- L12 TiPd3 (Pm-3m, #221), point defect Sn_Ti, 1 of 8 replaced: DFT (PBEsol) energy of substitution 0.53 eV
- Ca2RuRh3Si4 (P-4m2), Au substituting for Rh (site 2 of 3), 1 in 12: hybrid DFT (HSE06) energy of substitution 2.25 eV
- rhombohedral Li4CuBr5 (R3m, #160), point defect Se_Br (site 3 of 5), 1 of 15 replaced: DFT (PBEsol) energy of substitution 0.96 eV
- rhombohedral Ag5In (R32, #155), point defect Mg_In, 1 of 4 replaced: hybrid DFT (HSE06) energy of substitution -0.26 eV
- tetragonal GaPSe4 (P-42c, #112), point defect Te_Se, 1 of 32 replaced: TM (remark: doubtful: it includes the strain energy of another functional's geometry) energy of substitution 0.44 eV
- trigonal ZrTaS2Te2 (P3m1, #156), vanadium atom occupying a tantalum lattice site, 1 of 4 replaced: r²SCAN+D3(BJ) energy of substitution -0.60 eV
- tetragonal ordered HgSe0.2Te0.8 (I-4, #82), point defect Ga_Hg (next to 4 Te), 1 of 15 replaced: PET-OMat-S (machine-learned potential) energy of substitution -0.40 eV
- CdHg2S3 (Cc), P substituting for S (site 3 of 3), 1 in 18: PET-MAD-S 1.6 (machine-learned potential) energy of substitution 1.33 eV
- BaIrGa6 (P4/mmm), La substituting for Ba, 1 in 4: rMS-RPBEl (remark: doubtful: it includes the strain energy of another functional's geometry) energy of substitution -0.90 eV
- monoclinic CoVO4 (C2/m, #12), point defect Ti_V, 1 of 6 replaced: DFT (PBEsol) energy of substitution -0.66 eV
- pyrite-type GeN2 (Pa-3, #205), point defect S_N, 1 of 16 replaced: hybrid DFT (HSE06) (remark: doubtful: it includes the strain energy of another functional's geometry) energy of substitution 4.80 eV
- Sr2Ir4InGe3 (C222), Cu substituting for Ge (4-fold site), 1 in 9: DFT (LDA) (remark: doubtful: it includes the strain energy of another functional's geometry) energy of substitution 1.06 eV
- monoclinic Ga6AlP2As5 (Cm, #8), point defect Ge_Ga (site 6 of 6), 1 of 12 replaced: r²SCAN+D3(BJ) (remark: doubtful) energy of substitution 1.75 eV
- tetragonal Al2WO6 (P42/mnm, #136), point defect Mo_W, 1 of 4 replaced: WC (remark: doubtful: it includes the strain energy of another functional's geometry) energy of substitution 1.15 eV
- trigonal MgZnMo2N4 (P-3m1, #164), point defect C_N (next to 3 Mg and 3 Mo), 1 of 16 replaced: DFT (LDA) (remark: doubtful: it includes the strain energy of another functional's geometry) energy of substitution 3.29 eV
- tetragonal Zr4GaSi (I422, #97), point defect Al_Ga, 1 of 4 replaced: MACE-MPA-0 (machine-learned potential) energy of substitution 0.42 eV
- C54 TiSi2 (Fddd), Ir substituting for Si, 1 in 24: DFT (r2SCAN) energy of substitution 0.85 eV
- monoclinic Sr2Pd2In3 (C2/m, #12), point defect Sn_In (4-fold site), 1 of 12 replaced: SevenNet-l3i5 (machine-learned potential) energy of substitution -0.23 eV
- tetragonal CaCuBi (P4/nmm, #129), point defect Sn_Bi, 1 of 8 replaced: hybrid DFT (HSE06) energy of substitution 0.33 eV
- kesterite-type CZGS, point defect P_Zn, 1 of 5 replaced: MACE-MPA-0 (machine-learned potential) energy of substitution 3.28 eV
- hexagonal YPd6Ga4 (P-6m2, #187), point defect Cd_Ga (9-fold site), 1 of 12 replaced: vdW-DF3-opt1 (remark: doubtful: it includes the strain energy of another functional's geometry) energy of substitution 1.52 eV
- monoclinic SnSi5Ge6 (P2, #3), point defect As_Ge (next to 3 Si and 1 Sn), 1 of 12 replaced: DFT (r2SCAN) (remark: doubtful) energy of substitution 0.49 eV
- MoIrCo3Ni3 (P-4m2), Al substituting for Ni (next to 4 Co, 4 Ir and 4 Ni), 1 in 12: PET-OMat-S (machine-learned potential) energy of substitution -1.45 eV
- fluorite-type PtAl2 (Fm-3m), Sb substituting for Pt, 1 in 16: DFT (r2SCAN) energy of substitution 2.50 eV